r2SCAN predicts that an O atom (bonded to 2 Ga and 1 Zn; 3.39 Å from the defect) at an O vacancy holding two H (charge +2; as one H on metal and a hydroxyl; the missing O was bonded to 2 Ga and 1 Zn; nearest metals Ga at 1.8 Å, Ga at 1.9 Å, Zn at 3.2 Å, Ga at 3.4 Å and Ga at 3.5 Å) in amorphous gallium-zinc oxide (2:1 Ga:Zn) (remark: not checked against measurements; a learned potential made the glass; without the cell's charged background, about 0.2 eV higher per unit of positive charge; with the core hole its sign may differ) has an initial-state O 1s binding-energy shift (relative to its element's mean in the defect-free film) of 0.00 eV and an initial-state O 1s binding-energy shift (relative to the same atom without the defect) of 0.21 eV.
r2SCAN predicts that an interstitial Bi atom in porous organosilicate glass (SiCOH) with two methyls per three Si atoms (charge state +2, averaged over the lowest-energy site in each cell) (remark: this method missed its lab check; the glass is a bond-switching model) has a distance from Bi to its nearest atom of 2.35 Å.